ordered W0.6Mo0.4S1.4Se0.6 in Cm, no. 8, two-dimensional (2D) nanosheet, 1 layer thick; rVV10 (remark: doubtful); E_vac − E_CBM 3.89 eV
Heusler TiCo2Sn in Fm-3m, no. 225, (110) face, 4.2 Å slab; DFT-LDA (remark: doubtful: it includes the strain energy of another functional's geometry); surface formation energy 1.94 J/m^2
BaAgBi in P6_3/mmc, no. 194, (11-20) face, 9.8 Å slab; LAK; valence band maximum below the vacuum level 3.55 eV
V2MoMn in F-43m, no. 216; GGA-PBEsol; C44 74.46 GPa; Poisson's ratio (Hill) 0.325; longitudinal wave velocity of the polycrystalline aggregate 6.793 km s⁻¹; polycrystalline shear wave velocity 3.459 km s⁻¹; θD from the mean sound velocity 494.0 K
Nb3Sb2Te5 in I-43m, no. 217, S replacing Te (S_Te) (4-fold site), substituted fraction x = 1/20; DD-RSH-CAM; calculated maximum bandgap in the neighbourhood of the Fermi energy 1.106 eV; calculated E_LUMO − E_HOMO 1.106 eV
ordered Hg0.5Mg0.25Zn0.25Se in I-4, no. 82; DFT-LDA (remark: doubtful: the gap is so narrow that the bands may be inverted); conduction-band effective mass 0.04 m₀
ScHfIrPd in F-43m; GGA-PBEsol; formation energy from the elements -0.89 eV per atom
PtTeSe4 in P-1, no. 2, two-dimensional (2D) nanosheet, 3 ML; rVV10; E_vac − E_CBM 4.93 eV